compound; space group; system; method; remark; result
Ge8SbTe; Cmc21; -; r2SCAN+D4; -; total magnetic moment per atom 0.00 Bohr magnetons per atom
GaNiSi; R-3m; -; r2SCAN meta-GGA; -; E_form -0.38 eV atom⁻¹
AgMgPS4; Pna21; -; r2SCAN+U, scaled to measurement; relaxed in a mixed state, so perhaps too high; Eem(Mn²⁺) from r²SCAN+U 1.47 eV
A15 Mo3Os; Pm-3n; -; r2SCAN meta-GGA; -; E_form 0.00 eV atom⁻¹
titanium diantimonide (TiSb2); Pnnm; (051) slab; r2SCAN+rVV10; -; specific surface energy 0.93 J m⁻²
Al4Ti8CN3 (10-11); P-3m1; -; r2SCAN meta-GGA; -; specific surface energy 2.02 J m⁻²
ThPt2O4; I41/a; -; DD-RSH-CAM with spin-orbit coupling; -; computed difference between the lowest direct and fundamental band gaps (E_dir − Eg) in DD-RSH-CAM 0.00 eV
ThAl2CaO6; R32; -; HSE06 hybrid DFT; -; computed direct band gap 6.66 eV
PtScO2; R-3m; -; r2SCAN meta-GGA; -; total magnetic moment per atom 0.00 Bohr magnetons per atom
Al2RhFe (101); I4/mmm; -; r2SCAN meta-GGA; -; specific surface energy 2.14 J m⁻²
BiMg2VO6; Pnma; -; HSE06 hybrid DFT; -; total magnetic moment per atom 0.00 Bohr magnetons per atom
CuAlO2; P41212; -; HSE06 hybrid DFT; -; computed energy band gap 2.98 eV
In4Mg3 (21-34); R-3; -; r2SCAN+rVV10; -; specific surface energy 0.63 J m⁻²
MnLi31O8SeCl15; Pm; -; r2SCAN meta-GGA; -; total magnetic moment per atom 0.00 Bohr magnetons per atom
SrLi2S2; P-3m1; -; HSE06 hybrid DFT; -; computed direct band gap 4.87 eV
La4Na4Cs8H8OF14; Pmm2; -; r2SCAN0; -; V/N 20.8 A^3/atom